r²SCAN+rVV10 predicts that monoclinic Tl₂TeSe₄ (space group C2/m, monoclinic) has a mh at 2° to [001] of 0.21 mₑ, a hole eff. mass (2° from bc-plane normal) of 1.1 mₑ and a hole effective mass along the b axis of 1.8 mₑ.
r²SCAN+rVV10 gives tetragonal Rb₄TeS (space group P4/mmm, tetragonal) an effective hole mass parallel to the ab plane of 6.4 mₑ and a hole effective mass along [001] of 8.3 mₑ.
r2SCAN gives rhombohedral SnTcF₆ (space group R-3, rhombohedral) an effective hole mass parallel to the ab plane of 2.8 mₑ and a hole effective mass along [001] of 2.2 mₑ.
r²SCAN+U predicts that monoclinic SrCoPaO₅ (space group C2/c, monoclinic) has a hole effective mass mh* at 15° to the [101] axis of 2.8 mₑ, a hole effective mass along the b axis of 17 mₑ and a hole effective mass mh* at 8° to the [10−1] axis of 20 mₑ.
r²SCAN+rVV10 gives tetragonal ThP₂S₆ (space group P4₂/m, tetragonal) an effective hole mass parallel to the ab plane of 2.3 mₑ and a hole effective mass along [001] of 6.3 mₑ.
r2SCAN predicts that Na4NiU3N8 (space group C2/m) has a hole effective mass along [100] of 2.5 mₑ and a hole effective mass along the b axis of 12 mₑ.
r²SCAN+rVV10 predicts that CsAuSe2S (space group C2/c) has a hole effective mass mh* at 14° to the [101] axis of 0.75 mₑ, a hole effective mass along the b axis of 0.96 mₑ and a hole effective mass mh* at 4° to the [10−1] axis of 1.2 mₑ.
r²SCAN+U gives rhombohedral SrFeTi(PO₄)₃ (space group R3c, rhombohedral) an effective hole mass parallel to the ab plane of 1.9 mₑ and a hole effective mass along [001] of 7.9 mₑ.
r²SCAN+rVV10 gives rhombohedral NpBr₂F (space group R3m, rhombohedral) an effective hole mass parallel to the ab plane of 26 mₑ and a hole effective mass along [001] of 28 mₑ.
r2SCAN gives Gd2CF2 (space group P-3m1) an effective hole mass parallel to the ab plane of 2.4 mₑ and a hole effective mass along [001] of 27 mₑ.
r2SCAN gives triclinic CsPr(CO₃)₂ (space group P-1, triclinic) a hole effective mass mh* at 13° to the [011] axis of 9.5 mₑ and a hole eff. mass (24° from bc-plane normal) of 25 mₑ.
r²SCAN+rVV10 predicts that triclinic C₁₀H₁₀F₂O₆ (space group P-1, triclinic) has a hole effective mass at 18° from the a axis of 4.9 mₑ, an effective hole mass along a direction 18 degrees from the crystallographic b axis of 7.8 mₑ and a hole effective mass at 10 degrees from the direction perpendicular to the ab plane of 15 mₑ.